Calculated properties

Task: estimate the DFT (r2SCAN) result for Ag<sub>2</sub>CuSn in Pmm2 (+0.5% axial strain in the [001] direction).
Answer: distance from Cu to its farthest first-shell neighbor 2.998 Å and average strain perpendicular to the loading direction -0.195 %

Task: estimate the DFT-PBE result for CuGeO<sub>2</sub> in Cmc2<sub>1</sub>.
Answer: distance from Cu to its farthest first-shell neighbor 2.025 Å

Task: estimate the DFT-PBE result for Ti2AgCu3Al2 in Pm (-4.5% biaxial strain in the (010) plane).
Answer: distance from Cu to its farthest first-shell neighbor 2.930 Å and relative change in the (010) interplanar spacing 3.160 %

Task: estimate the DFT-PBEsol result for CoNiCu in Imm2.
Answer: distance from Cu to its farthest first-shell neighbor 2.488 Å

Task: estimate the DFT-PBE result for AlCo<sub>2</sub>CuO<sub>4</sub> in C2/m (at 12 GPa).
Answer: distance from Cu to its farthest first-shell neighbor 1.884 Å and volume change -6.017 %

Q: What does DFT-PBEsol give for CuGaO<sub>8</sub>W<sub>2</sub> in P2 (under biaxial strain of -0.75% in the (100) plane)?
A: The distance from Cu to its farthest first-shell neighbor is 2.175 Å and the relative change in the (100) interplanar spacing is 0.786 %.

Task: estimate the DFT (r2SCAN) result for Cu<sub>3</sub>Ni<sub>3</sub>Sn<sub>2</sub> in Pm (-2% axial strain in the [100] direction).
Answer: distance from Cu to its farthest first-shell neighbor 2.772 Å and average strain perpendicular to the loading direction 0.760 %

Q: What does DFT-PBE give for AgCuHgI<sub>4</sub> in P222 (under biaxial strain of +2.4% in the (100) plane)?
A: The distance from Cu to its farthest first-shell neighbor is 2.638 Å and the relative change in the (100) interplanar spacing is -2.877 %.

Q: What does DFT-PBE give for CuMg<sub>6</sub>Sn in Amm2 (under biaxial strain of +2% in the (001) plane)?
A: The distance from Cu to its farthest first-shell neighbor is 3.472 Å and the relative change in the (001) interplanar spacing is -2.416 %.

Task: estimate the DFT (r2SCAN) result for cesium tribromocuprate(II) in C222<sub>1</sub> (under biaxial strain of -0.5% in the (010) plane).
Answer: distance from Cu to its farthest first-shell neighbor 2.523 Å and relative change in the (010) interplanar spacing 0.310 %

Task: estimate the DFT (r2SCAN) result for AgCu<sub>2</sub>Sn in Pm (+1.2% axial strain in the [001] direction).
Answer: distance from Cu to its farthest first-shell neighbor 3.296 Å and average strain perpendicular to the loading direction -0.419 %

Q: What does DFT-PBEsol give for Cu<sub>5</sub>NiSn<sub>2</sub> in Pm (+1.6% axial strain in the [001] direction)?
A: The distance from Cu to its farthest first-shell neighbor is 2.873 Å and the average strain perpendicular to the loading direction is -0.541 %.